Simulation summary

Crystal; Case; Method; Remark; Decadic logarithm of the uptake rate ratio r(Ru(0001))/r(Al₂O₃) at 150 °C; Decadic logarithm of the uptake rate ratio r(Ru(0001))/r(Al₂O₃) at 250 °C
bare ruthenium(0001) versus amorphous Al₂O₃, OH coverage 7.2 nm⁻²; initial uptake of (ethylcyclopentadienyl)(pyrrolyl)ruthenium with no inhibitor, partial pressure of the precursor: 10 Pa; transition-state theory on optB88-vdW//r²SCAN+rVV10 (no better than guessing on published processes); "r2SCAN+rVV10 missed its lab check on sticking probabilities; first steps on ideal surfaces, not a film's selectivity; one patch of a glass that a learned potential made; the slab has a lower form; this approach missed its lab check on selectivity; uptake on Al2O3 is rough; uptake on Ru(0001) may be too high"; 0.0; 0.0